First-principles data

| formula | system | method | remark | thermochemical threshold E_th(0 K) [eV] |
|---|---|---|---|---|
| gas-phase dissociative electron attachment e⁻ + HfCl3(SMe) → HfCl3⁻ + SMe | - | B2GP-PLYP-D3(BJ)//ωB97X-D3(BJ) | not checked against measurements | 2.63 |
| gas-phase dissociative electron attachment e⁻ + SnMe3(GeH3) → SnMe2(GeH3)⁻ + CH3 | - | r²SCAN-D4//ωB97X-D3(BJ) | not checked against measurements | 0.65 |
| gas-phase dissociative ionization e⁻ + NEtMe → NEt⁺ (rearranged) + CH3 + 2 e⁻ | parent molecule: ethylmethylaminyl radical | CCSD(T)//ωB97X-D3(BJ) | not checked against measurements | 10.04 |
| dissociative electron capture by gaseous B(GeH3)Cl2 to give B(GeH3)Cl + Cl⁻ | - | ωB97M-V//ωB97X-D3(BJ) | not checked against measurements | 1.58 |
| electron-impact cracking of SiCl2(CO) gas to SiCl2⁺ + CO + 2e⁻ | - | CCSD(T)//ωB97X-D3(BJ) | not checked against measurements | 9.65 |
| NCO⁻ formation from YCl2(NCO) by gas-phase DEA with loss of neutral YCl2 | - | B2GP-PLYP-D3(BJ)//ωB97X-D3(BJ) | not checked against measurements | 1.78 |
| SF⁻ + SF channel of DEA to gaseous S2F2 | parent molecule: disulfur difluoride | ωB97M-V//ωB97X-D3(BJ) | not checked against measurements | 1.08 |
| electron ionization of gaseous Mo(CO)4(PH3) with neutral loss of Mo(CO)4 to leave PH3⁺ and 2 free electrons | - | PBE0-D3(BJ)//ωB97X-D3(BJ) | not checked against measurements | 11.12 |
| gas-phase ion-pair formation e⁻ + HfCp(OH) → Hf(OH)⁺ + Cp⁻ + e⁻ | - | PBE0-D3(BJ)//ωB97X-D3(BJ) | not checked against measurements | 9.02 |
| gas-phase dissociative electron attachment e⁻ + iPrNH2 → iPr⁻ + NH2 | parent molecule: isopropylamine | PBE0-D3(BJ)//ωB97X-D3(BJ) | not checked against measurements | 3.86 |
| dissociative electron capture by gaseous NHCl to give NCl⁻ and atomic hydrogen | - | PBE0-D3(BJ)//ωB97X-D3(BJ) | not checked against measurements | 2.64 |
| gas-phase ion-pair formation e⁻ + CuCp(NMe3) → CuCp⁻ + NMe3⁺ + e⁻ | - | r²SCAN-D4//ωB97X-D3(BJ) | not checked against measurements; a structure keeps a stray imaginary mode | 8.20 |